Computed values

formula, symmetry, theory, result
intermetallic YAg, Cmcm, SCAN+rVV10, D(E) averaged from about 0.2 eV below to about 0.2 eV above EF 0.789 states/eV per atom; avg. Fermi velocity vF 3.657 10⁵ m/s
gadolinium yttrium scandium oxide (GdY3Sc4O12), Pm, DFT-PBEsol, computed band-gap energy 3.5 eV